DFT results

formula & method & remark & activation enthalpy at 298 K (one step, from separated reactants) [kJ/mol] & Gibbs energy of activation at 298 K and 1 bar (one step, from separated reactants) [kJ/mol] & Gibbs energy of activation at 500 K and 1 bar (one step, from separated reactants) [kJ/mol] & Gibbs energy of activation at 700 K and 1 bar (one step, from separated reactants) [kJ/mol] \\
\hline
gas-phase reaction TeEt2 + NH3 → TeEt(NH2) + C2H6 & ωB97M-V//PBE0-D3(BJ) & not checked against measurements; the barrier from the reactants' complex may be much higher & 290.5 & 332 & 361 & 389 \\